TlNiS2O8 in No. 12
functional: r²SCAN
avg. spin mag. moment per Ni (own + induced): 1 μ_B

C4H12N2O10P2V2 in No. 14
functional: r2SCAN+U+rVV10
avg. spin mag. moment per V (own + induced): 1 μ_B

FeCuYBaO5 in No. 99
functional: r²SCAN
avg. spin mag. moment per Cu (own + induced): 0.62 μ_B
avg. spin mag. moment per Fe (own + induced): 4.7 μ_B

CrCaKBr6 in No. 163
functional: r2SCAN+U+rVV10
avg. spin mag. moment per Cr (own + induced): 3 μ_B

CdV2O10P2 in No. 43
functional: r2SCAN+U
avg. spin mag. moment per V (own + induced): 1 μ_B

CrTlAsO6 in No. 5
functional: r²SCAN
avg. spin mag. moment per Cr (own + induced): 2 μ_B

Cr4FeCuSe8 in No. 216
functional: r²SCAN
avg. spin mag. moment per Fe (own + induced): 4.35 μ_B
avg. spin mag. moment per Cr (own + induced): 2.85 μ_B

MgScVO4 in C2/m
functional: r2SCAN+U
avg. spin mag. moment per V (own + induced): 2 μ_B

Na2CrF8 in C2/m
functional: r²SCAN
avg. spin mag. moment per Cr (own + induced): 2 μ_B

V2CrAlO6 in No. 146
functional: r²SCAN
avg. spin mag. moment per Cr (own + induced): 2.81 μ_B

Fe2VSe3 in P21/m
functional: r²SCAN
avg. spin mag. moment per V (own + induced): 1.9 μ_B

NiRhTeO6 in P42nm
functional: r2SCAN+U
avg. spin mag. moment per Ni (own + induced): 2 μ_B
avg. spin mag. moment per Rh (own + induced): 1 μ_B

EuNaPS4 in No. 11
functional: r2SCAN+U
avg. spin mag. moment per Eu (own + induced): 6.98 μ_B

Sc3Co2In3 in Immm
functional: r²SCAN
avg. spin mag. moment per Co (own + induced): 1.16 μ_B

Na3Fe2Se4 in Pnma
functional: r²SCAN
avg. spin mag. moment per Fe (own + induced): 4.19 μ_B

PbMgNiF6 in P-31c
functional: r2SCAN+U
avg. spin mag. moment per Ni (own + induced): 2 μ_B